Computed values

MgPbF6 (R-3, no. 148) / GGA-PBEsol / formation energy -2.52 eV per atom
Ir4Mg3In5 (P-43m, no. 215) / PET-OMat-S (machine-learned potential) / longitudinal sound speed in the polycrystalline material 3.642 km s⁻¹ / polycrystalline transverse sound velocity 1.555 km s⁻¹ / ΘD (elastic) 188.5 K
MgAs2O6 (P-31m, no. 162), -1.6% strain applied along the [11-20] axis / GGA-PBEsol / lowest zone-centre optic mode frequency (negative when imaginary) 189.3 cm⁻¹
MgY2F8 (C2/m, no. 12) / SCAN+rVV10 / atomic volume 12.7 Å3/atom
PdPbF6 (R-3, no. 148), (0001) plane strained biaxially by +2% / HSE (remark: doubtful: it relaxed to a cell whose proportions differ from the given one's by over 8%) / calculated Eg (direct) 3.589 eV / total energy per atom referenced to zero strain 0.298 meV per atom / mean in-plane normal stress in the tension-positive convention 0.141 GPa
RbLiGeF6 (P312, no. 149), cell parameters taken from CsLiGeF6 / GGA-PBEsol (remark: without LO-TO splitting) / highest optical phonon frequency at Γ 580 cm⁻¹
GeTe2 (Pbcn, no. 60) / N12 / atomic volume 29.2 Å3/atom
SrMgTl2Cl6 (R-3, no. 148) / GAM (remark: without LO-TO splitting) / highest optical phonon frequency at Γ 252 cm⁻¹